Simulation summary

[WC] diamond cubic Si (Fd-3m), neutral Li interstitial, 32-atom cell, from the pure elements (remark: doubtful: it includes the strain energy of another functional's geometry): defect formation enthalpy ΔH_f = 0.15 eV